First-principles data

Calculations on an added F atom (bonded to 1 Al at 1.81 Å and 1 W at 2.06 Å with an angle of 126°; 1.8 Å into the amorphous Al2O3 from the electrode's outer plane) at F on O's site (1.8 Å into the amorphous Al2O3 from the electrode's outer plane) in a stack of amorphous Al2O3 capacitor with W(110) electrodes and 6.2 excess O atoms per nm² with r²SCAN ΔSCF (remark: atoms' shifts narrowly missed their lab check; one small model of the interface; the stack has a lower, rebuilt form; includes a wider rearrangement of the stack; atoms move off their sites; the oxide's binding energies are probably too high) yield a F 1s core-electron binding energy (CEBE) from the Fermi level, with one-line calibration to experiment of 685.63 eV.